DFT results

| Compound | Case | Method | Remark | Minimum approach distance at an energy of 1 eV [angstrom] | Minimum approach distance at an energy of 3 eV [angstrom] | Minimum approach distance at an energy of 10 eV [angstrom] | Minimum approach distance at an energy of 30 eV [angstrom] | Minimum approach distance at an energy of 100 eV [angstrom] | Minimum approach distance at an energy of 300 eV [angstrom] |
|---|---|---|---|---|---|---|---|---|---|
| isolated neutral P–Ga diatomic system | lowest electronic state found, head-on collision, by centre-of-mass energy | scalar-relativistic Hartree-Fock | not checked against measurements | 1.849 | 1.722 | 1.476 | 1.208 | 0.914 | 0.696 |